First-principles data

## gamma-iron disilicide, +1.2% biaxial strain in the (001) plane
PET-OMat-S (machine-learned potential) results
min. optical phonon freq. at Γ (imag. as negative): 293.7 cm-1

## monoclinic Ca5Te3SSe (Cm), on the lattice of Sr5Te3SSe
GGA-PBEsol results
remark: without LO-TO splitting
highest optical phonon frequency at Γ: 196 cm-1

## Cs2AgBr (R3m)
MACE-MPA-0 (machine-learned potential) results
min. optical phonon freq. at Γ (imag. as negative): 36.47 cm-1

## trigonal Zn2BeSe2Te (P3m1)
HSE12s results
theoretical bandgap energy: 2.45 eV